{"formula": "CuAlTe2", "sg": "R3m", "case": "+3% uniaxial strain along [1-100]", "xc": "PET-OMAD-S (machine-learned potential)", "volume [Å³ per atom]": 27.3}
{"formula": "trigonal VTiSiC3", "sg": "P3m1, trigonal", "case": "at 3 gigapascals", "xc": "LDA", "density of states within about 0.2 eV of the Fermi level [states/eV per atom]": 0.436}